Calculated properties

LiRh2OsO6 in Pmn21 was studied in r2SCAN meta-GGA, where its atomic volume equals 11 Å3/atom. Within r2SCAN meta-GGA, InAsS$_{4}$ in I$\bar{4}$ is found to have a magnetic moment per atom of 0.0 μB/atom. Within r2SCAN meta-GGA, CaVO$_{3}$ in Pnma is found to have a ΔE$_{f}$ of -3.0 eV/atom. Within GGA-PBE, Zr$_{4}$VSb$_{3}$ in Cmcm is found to have a ΔE$_{f}$ of -0.5 eV/atom. Within r²SCAN+rVV10, HgAs$_{2}$ in Pna2$_{1}$ is found to have a magnetic moment per atom of 0.0 μB/atom. Si$_{6}$C$_{8}$N$_{3}$F$_{15}$ in P3 was studied in r²SCAN+rVV10, where its ΔE$_{f}$ equals -2.2 eV/atom. MoTcBr7 in Amm2 was studied in r²SCAN+rVV10, where its maximum on-site magnetic moment equals 1.88 μB, its spontaneous magnetization equals 0.00 T and its energy of the lowest non-ferromagnetic order relative to the ferromagnetic state equals -75.5 meV per magnetic atom. Pt3GeBi5 in P31m was studied in r²SCAN+rVV10, where its atomic volume equals 25 Å3/atom. CaGeP$_{2}$ in Pna2$_{1}$ was studied in r²SCAN+rVV10, where its magnetic moment per atom equals 0.0 μB/atom. BaMo$_{2}$Ge$_{2}$ in I4/mmm was studied in r2SCAN meta-GGA, where its mass density equals 7.09 g/cm^3, its E$_{hull}$ (compound itself excluded from the hull) equals 222 meV atom⁻¹, its atomization energy per atom equals 4.39 eV/atom and its density of states at the Fermi level equals 0.57 per eV per atom. Within r²SCAN+U+rVV10, Na$_{2}$CrCl$_{4}$ in C2/c is found to have a magnetic moment per atom of 0.0 μB/atom. Li4Ni3O3F4 in I4/mmm was studied in r²SCAN+U, where its atomic volume equals 9 Å3/atom. ThCo$_{3}$Ni$_{2}$ in Cmmm was studied in r2SCAN meta-GGA, where its ΔE$_{f}$ equals -0.2 eV/atom. Within r²SCAN+U, V$_{3}$Re$_{2}$F$_{15}$ in C2 is found to have a mass density of 4.34 g/cm^3 and an E$_{hull}$ (compound itself excluded from the hull) of 75 meV atom⁻¹. TeSe$_{2}$ in P$\bar{3}$m1 was studied in r²SCAN+D4, where its ΔE$_{f}$ equals 0.0 eV/atom. Sc$_{3}$B$_{2}$N$_{4}$ in Immm was studied in r2SCAN meta-GGA, where its magnetic moment per atom equals 0.0 μB/atom. TlAgS in C2/m was studied in optB86b-vdW, where its atomic volume equals 25 Å3/atom. Within r²SCAN+U, Cs2KCoF6 in Fm-3m (remark: the magnetic order is undecided) is found to have a magnetic moment per atom of 0.4 μB/atom. Within r2SCAN meta-GGA, V$_{6}$CoSb in Pm$\bar{3}$ (remark: the magnetic order is undecided) is found to have a maximum on-site magnetic moment of 1.52 μB, a spontaneous magnetization of 0.00 T, a magnitude of the spin polarisation of the Fermi-level density of states of 0.0 % and an energy of the lowest non-ferromagnetic order relative to the ferromagnetic state of -2 meV per magnetic atom. Within r2SCAN meta-GGA, Cs$_{2}$IrO$_{3}$ in Immm is found to have a mass density of 6.44 g/cm^3, an E$_{hull}$ (compound itself excluded from the hull) of 38 meV atom⁻¹, an atomization energy per atom of 4.09 eV/atom and a density of states at the Fermi level of 0.20 per eV per atom. Within r2SCAN meta-GGA, Sc$_{4}$Ru$_{7}$Si$_{2}$As$_{4}$ in I4/mmm is found to have an atomic volume of 15 Å3/atom. Within the RPA on formation and cohesion (on PBEsol's orbitals), MgNi$_{2}$Sb in Fm$\bar{3}$m is found to have a RPA-calculated E$_{form}$ of -0.26 eV/atom. AcSn$_{2}$Br$_{7}$ in P2$_{1}$/m was studied in r²SCAN+rVV10, where its atomic volume equals 32 Å3/atom. Within r2SCAN meta-GGA, Nb$_{2}$N$_{3}$ in Pnma is found to have an atomic volume of 10 Å3/atom.